Relaxed structures from a DFT study of these cases:
- an O vacancy with added F near the interface of monoclinic HfO2(001) on amorphous SiO2
- an O vacancy near the interface of monoclinic HfO2(001) on amorphous SiO2

They can include metastable forms and reference structures, such as a clean host or a free molecule. Learned potentials proposed many of the starting structures, and made any amorphous part.

A periodic cell (FHf50O177Si39, charge +2, net moment 1 μB), relaxed in r2SCAN:
267
Lattice="11.4649 0 0 0.1224 11.5557 0 0 0 26.6217" pbc="T T T"
O 10.503 1.851 0.116
O 0.524 4.087 0.056
O 2.857 8.646 0.116
O 7.943 8.831 0.139
O 3.425 11.319 0.059
O 1.147 6.749 0.215
O 6.196 4.166 0.285
O 2.777 2.285 0.491
O 9.645 5.313 0.516
O 0.561 9.342 0.48
O 7.375 0.331 0.675
O 5.425 7.019 0.791
Hf 5.481 11.4 0.803
Hf 3.51 6.774 0.983
Hf 9.991 8.995 0.995
Hf 0.803 2.246 1.209
Hf 7.793 4.478 1.24
Hf 4.753 3.209 1.337
Hf 9.225 0.784 1.443
Hf 0.135 5.58 1.578
Hf 2.367 10.091 1.555
O 3.624 4.875 1.745
Hf 6.83 7.955 1.686
O 1.186 0.317 1.778
O 8.303 2.638 1.78
O 5.887 9.71 1.904
O 10.642 7.355 2.015
O 5.518 1.435 2.315
O 10.162 10.677 2.427
O 0.925 3.761 2.546
O 7.758 6.15 2.466
O 3.294 8.381 2.59
O 10.796 1.734 2.725
O 8.627 8.662 2.746
O 3.928 11 2.675
O 6.319 4.003 2.812
O 1.718 6.27 2.797
O 3.591 2.837 3.215
O 10.333 5.107 3.223
O 8.149 0.536 3.27
O 1.255 9.736 3.28
O 5.91 7.576 3.52
Hf 0.223 0 3.673
Hf 7.163 2.287 3.688
Hf 2.65 4.605 3.686
Hf 9.511 6.966 3.729
Hf 4.858 9.337 3.746
Hf 3.986 1.052 4.033
Hf 1.792 7.921 4.142
Hf 8.68 10.289 4.121
Hf 10.879 3.353 4.155
Hf 6.34 5.672 4.176
O 1.964 0.77 4.402
O 8.871 3.028 4.496
O 4.341 5.389 4.469
O 6.672 10.02 4.474
O 11.246 7.545 4.579
O 5.879 1.307 5.022
O 1.333 3.629 5.088
O 8.239 5.923 5.118
O 10.564 10.549 5.07
O 3.673 8.236 5.172
O 11.166 1.461 5.318
O 4.379 10.717 5.33
O 6.618 3.769 5.38
O 2.082 6.079 5.4
O 8.973 8.386 5.399
O 3.615 2.034 5.904
O 1.384 8.979 5.918
O 8.291 11.304 5.946
O 10.518 4.385 5.952
O 5.981 6.577 6.069
Hf 1.607 1.737 6.278
Hf 8.495 4.057 6.345
Hf 6.294 10.952 6.307
Hf 3.951 6.358 6.374
Hf 10.874 8.628 6.359
Hf 9.922 0.417 6.728
Hf 5.34 2.736 6.718
Hf 0.794 5.079 6.771
Hf 7.713 7.355 6.805
Hf 3.129 9.644 6.753
O 2.168 11.443 7.047
O 8.999 2.239 7.144
O 4.37 4.512 7.114
O 6.74 9.135 7.129
O 11.35 6.876 7.258
O 6.235 1.037 7.668
O 1.661 3.365 7.689
O 10.904 10.276 7.672
O 8.6 5.659 7.765
O 4.036 7.951 7.786
O 0.121 1.297 7.898
O 7.037 3.627 7.978
O 2.466 5.925 8.022
O 4.797 10.511 7.955
O 9.373 8.204 8.082
O 2.012 9.279 8.505
O 8.874 0.086 8.582
O 4.302 2.414 8.56
O 11.17 4.738 8.609
O 6.708 7.062 8.703
Hf 7.918 1.876 8.913
Hf 3.351 4.211 8.945
Hf 1.097 11.095 8.857
Hf 5.694 8.82 8.987
Hf 10.262 6.535 9.086
Hf 4.729 0.574 9.311
Hf 0.143 2.91 9.315
Hf 7.143 5.213 9.412
Hf 2.551 7.547 9.449
Hf 9.4 9.826 9.426
O 2.722 0.216 9.692
O 5.131 4.919 9.79
O 7.405 9.573 9.789
O 9.643 2.428 9.894
O 0.56 7.115 9.985
O 6.624 0.83 10.278
O 2.025 3.149 10.255
O 11.293 10.123 10.273
O 0.435 1.026 10.407
O 9.009 5.391 10.377
O 4.456 7.741 10.408
O 7.349 3.311 10.524
O 2.863 5.578 10.598
O 5.118 10.213 10.6
O 9.74 7.963 10.803
O 4.338 1.555 11.105
O 2.175 8.842 11.096
O 11.269 3.851 11.231
O 9.041 10.862 11.293
Hf 2.302 1.33 11.422
O 6.772 6.126 11.497
Hf 9.226 3.676 11.591
Hf 4.772 5.896 11.589
Hf 0.201 8.262 11.716
Hf 7.06 10.477 11.677
Hf 10.672 0.169 11.788
Hf 6.156 2.203 11.812
Hf 1.549 4.601 11.993
Hf 3.865 9.383 12.024
O 5.082 3.906 12.409
Hf 8.412 7.05 12.436
O 1.543 6.831 12.529
O 7.474 8.768 12.452
O 2.825 11.112 12.457
O 9.67 1.695 12.827
O 2.594 2.94 12.778
O 0.146 10.118 12.806
O 7.24 0.696 12.908
O 0.82 0.858 12.885
O 7.655 3.109 13.036
O 4.107 7.559 12.98
O 9.412 5.028 13.065
O 5.367 10.609 13.132
O 3.327 5.273 13.229
O 10.546 7.174 13.211
Si 4.015 3.28 13.512
Si 1.486 10.914 13.51
O 4.855 1.748 13.59
O 0.5 4.814 13.63
Si 2.782 6.769 13.586
Si 8.272 1.746 13.68
O 2.208 9.322 13.871
Si 10.643 5.654 13.954
Si 5.025 0.212 14.262
O 8.037 6.875 14.385
F 10.124 10.81 14.929
O 3.922 3.601 15.048
O 2.365 7.134 15.105
O 1.354 11.352 15.104
O 3.836 11.427 15.085
O 8.206 1.748 15.296
Si 1.797 8.648 15.332
O 6.152 0.3 15.395
O 0.199 8.728 15.53
O 10.489 5.471 15.55
Si 8.128 7.436 15.888
O 9.054 8.768 15.898
Si 10.385 9.632 15.97
Si 2.631 11.094 16.084
Si 6.889 1.446 16.26
O 5.996 2.796 16.449
O 6.665 7.803 16.428
Si 4.589 3.621 16.509
O 2.561 9.507 16.467
O 4.73 5.185 16.86
O 8.737 6.455 17.045
Si 10.174 5.729 17.126
O 2.642 0.397 17.401
O 10.611 10.302 17.404
O 3.49 2.941 17.46
O 4.454 7.761 17.634
O 7.184 0.818 17.713
O 11.378 6.67 17.7
Si 5.971 8.351 17.77
O 6.263 9.94 17.802
Si 4.063 6.207 17.938
O 2.467 6.033 18.015
O 10.086 4.481 18.191
Si 2.91 1.708 18.302
Si 7.083 11.053 18.661
Si 1.093 6.381 18.788
O 1.472 2.063 18.911
Si 10.206 10.595 18.947
O 8.587 10.618 19.105
O 6.515 7.774 19.197
O 4.765 5.791 19.336
O 10.815 0.416 19.365
O 4.03 1.38 19.39
Si 10.675 4.338 19.732
O 0.616 5.15 19.725
O 1.334 7.686 19.691
O 10.809 9.42 19.882
Si 0.358 1.532 19.958
O 6.131 11.302 19.95
Si 6.005 6.516 20.076
O 10.904 2.825 20.237
O 7.245 5.517 20.293
Si 0.752 8.927 20.514
O 1.881 10.1 20.48
Si 4.867 0.708 20.584
O 9.693 4.971 20.854
O 1.175 0.96 21.258
O 5.747 1.826 21.335
O 3.725 0.003 21.536
Si 8.231 5.081 21.498
O 5.412 6.903 21.546
Si 2.247 11.226 21.6
O 5.139 4.252 21.98
O 7.673 3.65 22.088
O 0.501 8.535 22.074
Si 6.172 3.041 22.284
Si 4.983 5.746 22.591
O 8.219 6.242 22.665
O 1.788 10.598 23.054
O 3.502 5.872 23.161
Si 0.783 9.353 23.434
O 6 2.439 23.799
O 5.962 5.825 23.885
Si 7.345 6.617 23.991
O 10.858 9.864 24.082
O 7.018 8.171 24.313
O 10.068 0.727 24.363
O 11.188 3.007 24.417
O 1.719 4.62 24.381
O 8.297 10.358 24.494
O 3.507 1.428 24.553
Si 3.214 5.16 24.59
O 1.365 8.375 24.587
O 10.731 5.536 24.755
Si 9.795 10.784 24.834
Si 4.801 2.412 24.857
O 4.155 3.882 24.965
Si 0.323 4.366 25.061
Si 11.069 1.633 25.198
O 8.146 6.049 25.292
Si 7.278 9.407 25.328
O 1.103 1.071 25.648
O 3.42 6.191 25.763
Si 9.683 6.231 25.76
O 6.022 10.297 25.818
Si 2.737 1.098 25.934
O 10.135 7.743 26.011
Si 1.365 8.22 26.183
O 5.207 1.819 26.342
O 9.85 10.826 26.485

A periodic cell (FHf50O177Si39, net moment 1 μB), relaxed in r2SCAN:
267
Lattice="11.4649 0 0 0.1224 11.5557 0 0 0 26.6217" pbc="T T T"
O 10.486 1.844 0.126
O 0.517 4.088 0.075
O 2.888 8.642 0.134
O 7.934 8.837 0.127
O 3.446 11.328 0.103
O 1.164 6.739 0.23
O 6.165 4.164 0.304
O 2.786 2.305 0.519
O 9.637 5.323 0.531
O 0.594 9.322 0.54
O 7.462 0.252 0.646
Hf 5.688 11.414 0.686
O 5.448 7.01 0.81
Hf 3.534 6.781 1.011
Hf 9.997 9.029 0.998
Hf 0.782 2.245 1.236
Hf 7.763 4.504 1.255
Hf 9.13 0.798 1.427
Hf 4.735 3.195 1.378
Hf 0.13 5.595 1.6
Hf 2.415 10.113 1.578
Hf 6.822 8.004 1.7
O 1.198 0.328 1.794
O 8.31 2.698 1.818
O 3.618 4.887 1.771
O 5.848 9.743 1.902
O 10.633 7.369 2.02
O 5.482 1.46 2.361
O 10.138 10.703 2.426
O 7.755 6.181 2.478
O 0.92 3.787 2.557
O 3.3 8.374 2.608
O 8.617 8.689 2.749
O 10.819 1.763 2.751
O 6.299 4.04 2.827
O 1.703 6.292 2.819
O 3.861 10.982 2.808
O 3.556 2.861 3.247
O 8.156 0.579 3.32
O 10.338 5.137 3.25
O 1.25 9.753 3.293
O 5.909 7.607 3.532
Hf 0.216 0.019 3.672
Hf 7.147 2.316 3.696
Hf 2.635 4.628 3.706
Hf 9.502 6.991 3.733
Hf 4.847 9.37 3.777
Hf 3.982 1.069 4.048
Hf 8.675 10.319 4.129
Hf 10.868 3.368 4.165
Hf 6.33 5.704 4.184
Hf 1.785 7.95 4.152
O 1.944 0.799 4.427
O 8.858 3.078 4.496
O 4.331 5.423 4.479
O 6.664 10.059 4.478
O 11.238 7.579 4.585
O 5.877 1.329 5.05
O 1.321 3.654 5.107
O 8.23 5.948 5.127
O 10.561 10.569 5.08
O 3.663 8.265 5.192
O 11.148 1.485 5.338
O 6.601 3.795 5.385
O 2.075 6.105 5.415
O 8.963 8.406 5.405
O 4.383 10.739 5.384
O 3.605 2.052 5.927
O 1.378 9.003 5.939
O 10.509 4.395 5.976
O 8.293 11.284 5.982
O 5.973 6.596 6.082
Hf 1.596 1.755 6.292
Hf 8.484 4.075 6.346
Hf 6.29 10.973 6.33
Hf 3.943 6.38 6.387
Hf 10.865 8.655 6.366
Hf 9.916 0.44 6.739
Hf 5.333 2.753 6.727
Hf 0.784 5.103 6.78
Hf 7.709 7.372 6.813
Hf 3.121 9.671 6.779
O 8.938 2.229 7.094
O 4.357 4.53 7.12
O 6.718 9.142 7.128
O 2.159 11.467 7.074
O 11.343 6.905 7.252
O 6.224 1.058 7.679
O 1.66 3.389 7.706
O 10.901 10.293 7.696
O 8.598 5.677 7.768
O 4.028 7.973 7.8
O 0.113 1.322 7.915
O 7.024 3.654 7.978
O 2.464 5.949 8.033
O 4.795 10.531 7.99
O 9.365 8.224 8.09
O 2.01 9.309 8.536
O 8.899 0.131 8.617
O 4.298 2.434 8.578
O 11.191 4.785 8.609
O 6.7 7.077 8.71
Hf 7.909 1.911 8.91
Hf 1.082 11.131 8.887
Hf 3.343 4.227 8.955
Hf 5.691 8.837 8.996
Hf 10.26 6.558 9.095
Hf 4.728 0.604 9.342
Hf 0.144 2.949 9.329
Hf 7.148 5.231 9.417
Hf 9.409 9.852 9.437
Hf 2.551 7.567 9.46
O 2.71 0.233 9.717
O 9.624 2.601 9.754
O 5.123 4.935 9.794
O 7.407 9.598 9.764
O 0.562 7.139 9.991
O 6.633 0.853 10.272
O 2.044 3.155 10.284
O 11.308 10.135 10.307
O 0.403 1.058 10.448
O 8.988 5.485 10.384
O 4.459 7.752 10.419
O 7.339 3.342 10.534
O 2.854 5.595 10.608
O 5.123 10.223 10.619
O 9.749 7.995 10.821
O 4.34 1.545 11.142
O 2.183 8.835 11.126
O 11.277 3.943 11.197
O 9.041 10.836 11.295
Hf 2.293 1.325 11.45
O 6.761 6.124 11.507
Hf 9.208 3.669 11.596
Hf 4.774 5.884 11.595
Hf 0.208 8.265 11.732
Hf 7.054 10.474 11.677
Hf 10.655 0.134 11.857
Hf 6.21 2.195 11.858
Hf 1.552 4.6 11.996
Hf 3.883 9.376 12.04
O 5.106 3.9 12.441
Hf 8.422 7.042 12.399
O 7.452 8.744 12.428
O 9.75 1.869 12.489
O 2.831 11.098 12.479
O 1.547 6.835 12.569
O 2.598 2.93 12.801
O 7.207 0.641 12.872
O 0.827 0.826 12.935
O 0.17 10.07 12.868
O 4.13 7.546 12.984
O 7.737 2.977 13.05
O 9.386 5.046 13.058
O 3.336 5.266 13.229
O 10.55 7.171 13.222
O 5.354 10.563 13.175
Si 4.031 3.254 13.518
Si 1.504 10.888 13.543
O 4.872 1.736 13.615
O 0.487 4.796 13.633
Si 2.808 6.759 13.592
Si 8.451 1.553 13.668
Si 10.631 5.642 13.939
O 2.26 9.305 13.911
Si 5.061 0.201 14.274
O 8.028 6.875 14.37
O 3.914 3.596 15.052
O 2.451 7.108 15.132
F 10.201 10.697 15.1
O 1.387 11.313 15.147
O 3.871 11.471 15.131
O 8.194 1.837 15.319
O 6.197 0.279 15.398
Si 1.88 8.618 15.367
O 10.481 5.45 15.541
O 0.292 8.638 15.622
Si 8.125 7.354 15.891
O 9.144 8.61 16.01
Si 10.459 9.494 16.087
Si 2.675 11.077 16.108
Si 6.915 1.456 16.248
O 6.678 7.787 16.434
O 5.944 2.753 16.505
Si 4.557 3.592 16.519
O 2.648 9.489 16.49
O 4.701 5.155 16.89
O 8.653 6.295 17.03
Si 10.128 5.646 17.11
O 2.652 0.356 17.449
O 3.423 2.933 17.452
O 10.674 10.126 17.544
O 4.452 7.736 17.63
O 7.192 0.803 17.712
O 11.296 6.621 17.717
Si 5.97 8.327 17.767
O 6.253 9.916 17.809
Si 4.03 6.194 17.941
O 2.427 6.045 18.004
O 10.091 4.389 18.171
Si 2.882 1.696 18.311
Si 7.072 11.046 18.648
Si 1.04 6.359 18.774
O 1.433 2.029 18.91
Si 10.186 10.536 19.029
O 8.564 10.586 19.123
O 6.501 7.743 19.198
O 10.783 0.382 19.392
O 4.003 1.421 19.417
O 4.71 5.793 19.357
Si 10.664 4.29 19.717
O 0.599 5.115 19.715
O 1.261 7.676 19.662
O 6.104 11.307 19.929
Si 0.336 1.494 19.971
Si 5.974 6.494 20.079
O 10.753 9.419 20.057
O 10.892 2.791 20.264
O 7.204 5.478 20.283
O 1.863 10.064 20.486
Si 4.847 0.707 20.58
Si 0.735 8.889 20.559
O 9.663 4.943 20.81
O 1.168 0.926 21.261
O 5.727 1.813 21.347
Si 8.21 5.05 21.476
O 3.836 11.531 21.52
O 5.405 6.893 21.552
Si 2.238 11.191 21.603
O 5.136 4.249 21.996
O 7.663 3.619 22.073
O 0.589 8.439 22.11
Si 6.159 3.027 22.295
Si 4.985 5.744 22.613
O 8.222 6.209 22.637
O 1.79 10.567 23.055
O 3.504 5.88 23.179
Si 0.792 9.316 23.45
O 5.996 2.425 23.804
O 5.979 5.831 23.888
Si 7.375 6.608 23.977
O 10.827 9.824 23.987
O 10.12 0.7 24.348
O 7.097 8.169 24.263
O 11.199 2.996 24.439
O 1.718 4.625 24.398
O 8.305 10.386 24.509
O 3.505 1.427 24.589
Si 3.212 5.164 24.611
O 1.367 8.386 24.635
O 10.737 5.531 24.77
Si 9.827 10.757 24.824
Si 4.799 2.412 24.872
O 4.162 3.885 24.939
Si 0.323 4.358 25.085
Si 11.076 1.618 25.224
O 8.165 6.03 25.273
Si 7.278 9.408 25.305
O 1.115 1.081 25.688
O 5.953 10.21 25.721
O 3.437 6.187 25.782
Si 9.692 6.236 25.777
Si 2.751 1.096 25.988
O 10.139 7.747 26.016
Si 1.389 8.221 26.232
O 5.232 1.825 26.344
O 9.981 10.771 26.444

A periodic cell (FHf50O177Si39, net moment 1 μB), relaxed in r2SCAN:
267
Lattice="11.4649 0 0 0.1224 11.5557 0 0 0 26.6217" pbc="T T T"
O 10.486 1.839 0.123
O 0.517 4.08 0.071
O 2.888 8.634 0.123
O 7.935 8.835 0.127
O 3.447 11.323 0.1
O 1.163 6.731 0.224
O 6.167 4.158 0.307
O 2.786 2.3 0.515
O 9.634 5.314 0.528
O 0.594 9.313 0.53
O 7.459 0.257 0.627
Hf 5.686 11.412 0.688
O 5.453 7.009 0.794
Hf 3.542 6.774 1.002
Hf 10 9.017 0.995
Hf 0.781 2.235 1.234
Hf 7.766 4.494 1.26
Hf 9.127 0.787 1.418
Hf 4.734 3.187 1.374
Hf 0.131 5.585 1.598
Hf 2.415 10.1 1.572
Hf 6.825 7.994 1.699
O 1.199 0.316 1.789
O 8.316 2.69 1.824
O 3.625 4.885 1.773
O 5.858 9.737 1.904
O 10.636 7.358 2.022
O 5.478 1.45 2.351
O 10.137 10.692 2.419
O 7.754 6.17 2.482
O 0.919 3.776 2.555
O 3.3 8.36 2.6
O 10.82 1.75 2.748
O 8.62 8.673 2.745
O 6.302 4.026 2.833
O 1.697 6.275 2.825
O 3.862 10.968 2.801
O 3.553 2.849 3.238
O 10.327 5.117 3.24
O 8.144 0.558 3.298
O 1.25 9.736 3.288
O 5.9 7.588 3.524
Hf 0.218 0.005 3.668
Hf 7.152 2.301 3.697
Hf 2.636 4.615 3.709
Hf 9.501 6.975 3.734
Hf 4.848 9.356 3.772
Hf 3.982 1.058 4.041
Hf 8.68 10.307 4.117
Hf 10.87 3.356 4.165
Hf 6.329 5.69 4.191
Hf 1.784 7.934 4.151
O 1.947 0.783 4.421
O 8.863 3.039 4.519
O 4.332 5.399 4.489
O 6.67 10.027 4.479
O 11.239 7.549 4.59
O 5.874 1.317 5.039
O 1.32 3.637 5.105
O 8.231 5.932 5.134
O 10.561 10.552 5.068
O 3.666 8.245 5.189
O 11.156 1.471 5.333
O 6.608 3.781 5.392
O 2.076 6.084 5.428
O 8.965 8.39 5.405
O 4.391 10.72 5.38
O 3.605 2.043 5.915
O 1.379 8.977 5.937
O 8.29 11.312 5.943
O 10.51 4.398 5.966
O 5.973 6.587 6.085
Hf 1.6 1.734 6.29
Hf 6.298 10.951 6.322
Hf 8.487 4.064 6.355
Hf 3.944 6.361 6.399
Hf 10.867 8.621 6.369
Hf 9.918 0.422 6.726
Hf 5.333 2.736 6.726
Hf 0.785 5.079 6.789
Hf 7.71 7.358 6.825
Hf 3.131 9.639 6.774
O 4.368 4.518 7.138
O 6.741 9.135 7.143
O 2.163 11.437 7.056
O 9.01 2.255 7.152
O 11.348 6.876 7.275
O 6.223 1.038 7.666
O 1.653 3.366 7.705
O 10.898 10.276 7.672
O 8.596 5.657 7.788
O 4.033 7.946 7.809
O 0.117 1.294 7.912
O 7.028 3.627 7.987
O 4.797 10.498 7.98
O 2.463 5.92 8.054
O 9.368 8.195 8.081
O 8.862 0.094 8.545
O 2.008 9.272 8.524
O 4.285 2.406 8.555
O 11.155 4.734 8.625
O 6.71 7.063 8.729
Hf 7.927 1.886 8.915
Hf 1.085 11.087 8.866
Hf 3.349 4.203 8.964
Hf 5.723 8.836 9.034
Hf 10.246 6.533 9.109
Hf 4.724 0.557 9.31
Hf 0.129 2.91 9.331
Hf 7.153 5.207 9.445
Hf 9.389 9.843 9.414
Hf 2.564 7.552 9.472
O 2.706 0.203 9.69
O 5.125 4.891 9.832
O 7.409 9.61 9.787
O 9.652 2.38 9.925
O 0.56 7.106 10.002
O 6.638 0.848 10.245
O 2.005 3.154 10.274
O 11.311 10.094 10.278
O 0.426 1.013 10.421
O 9.013 5.408 10.419
O 4.469 7.752 10.437
O 7.399 3.338 10.522
O 2.858 5.579 10.637
O 5.114 10.255 10.629
O 9.731 7.982 10.796
O 4.277 1.579 11.064
O 2.189 8.821 11.129
O 11.248 3.846 11.242
O 9.069 10.93 11.187
Hf 2.284 1.317 11.421
O 6.748 6.112 11.511
Hf 9.206 3.589 11.647
Hf 4.754 5.877 11.63
Hf 6.066 2.229 11.733
Hf 0.194 8.259 11.705
Hf 10.667 0.172 11.808
Hf 7.099 10.613 11.762
Hf 1.529 4.593 12.018
Hf 3.909 9.382 12.04
Hf 8.372 7.085 12.4
O 7.429 8.767 12.389
O 5.069 3.938 12.51
O 2.836 11.095 12.459
O 1.506 6.84 12.581
O 2.581 2.933 12.793
O 0.141 10.107 12.826
O 0.843 0.843 12.896
O 9.782 1.743 12.879
O 7.611 2.755 13.004
O 4.099 7.539 13.002
O 9.309 4.941 13.122
O 10.488 7.112 13.17
O 5.365 10.565 13.221
O 3.269 5.267 13.286
O 7.787 0.108 13.351
Si 1.496 10.9 13.508
O 4.825 1.722 13.572
Si 3.998 3.242 13.551
O 0.436 4.782 13.629
Si 2.762 6.774 13.612
Si 8.384 1.523 13.768
Si 10.567 5.608 13.937
O 2.217 9.323 13.902
Si 5.029 0.219 14.284
O 8.027 6.904 14.382
F 10.181 10.837 15.029
O 3.88 3.521 15.1
O 2.381 7.148 15.145
O 1.351 11.351 15.104
O 3.845 11.434 15.127
O 6.119 0.413 15.443
O 8.27 1.801 15.389
Si 1.805 8.658 15.358
O 10.454 5.458 15.547
O 0.205 8.707 15.553
Si 8.122 7.45 15.88
O 9.064 8.772 15.933
Si 10.405 9.616 16.014
Si 2.618 11.112 16.089
Si 6.923 1.517 16.291
O 6.663 7.828 16.434
O 6.04 2.882 16.499
Si 4.6 3.64 16.529
O 2.543 9.531 16.504
O 4.698 5.226 16.816
O 8.71 6.453 17.046
Si 10.145 5.72 17.112
O 2.578 0.457 17.384
O 3.546 2.98 17.55
O 10.652 10.234 17.471
O 4.45 7.792 17.641
O 11.349 6.664 17.689
O 7.167 0.862 17.757
Si 5.973 8.374 17.774
O 6.276 9.961 17.821
Si 4.05 6.235 17.914
O 2.454 6.058 18.005
O 10.075 4.472 18.184
Si 2.917 1.723 18.317
Si 7.092 11.08 18.677
Si 1.071 6.394 18.767
O 1.5 2.109 18.958
Si 10.222 10.599 18.987
O 8.602 10.648 19.116
O 6.508 7.78 19.2
O 4.758 5.796 19.304
O 10.844 0.428 19.364
O 4.023 1.292 19.381
Si 10.67 4.338 19.721
O 0.603 5.165 19.715
O 1.308 7.711 19.652
Si 0.376 1.545 19.976
O 10.8 9.455 19.978
O 6.155 11.287 19.99
Si 5.989 6.515 20.064
O 10.908 2.831 20.246
O 7.226 5.511 20.281
Si 0.764 8.928 20.534
O 1.893 10.102 20.489
Si 4.868 0.684 20.598
O 9.676 4.965 20.833
O 1.185 0.959 21.275
O 5.721 1.845 21.312
Si 8.216 5.071 21.482
O 5.389 6.901 21.529
Si 2.252 11.219 21.622
O 3.855 11.548 21.566
O 5.131 4.264 21.979
O 7.658 3.638 22.067
O 0.581 8.477 22.082
Si 6.153 3.043 22.28
Si 4.977 5.757 22.597
O 8.223 6.225 22.644
O 1.784 10.584 23.062
O 3.497 5.886 23.168
Si 0.787 9.326 23.442
O 5.984 2.424 23.782
O 5.971 5.842 23.872
Si 7.368 6.614 23.982
O 10.819 9.82 23.983
O 10.118 0.696 24.346
O 7.09 8.172 24.267
O 11.206 2.987 24.433
O 1.712 4.631 24.39
O 8.299 10.388 24.51
O 3.499 1.423 24.582
Si 3.209 5.164 24.599
O 1.36 8.383 24.621
O 10.726 5.517 24.766
Si 9.822 10.755 24.823
Si 4.794 2.409 24.86
O 4.158 3.883 24.92
Si 0.321 4.353 25.082
Si 11.078 1.611 25.222
O 8.155 6.027 25.276
Si 7.274 9.41 25.31
O 1.115 1.072 25.687
O 5.947 10.206 25.724
O 3.438 6.181 25.774
Si 9.685 6.226 25.775
Si 2.752 1.09 25.984
O 10.136 7.736 26.013
Si 1.388 8.212 26.22
O 5.229 1.824 26.332
O 9.98 10.764 26.443
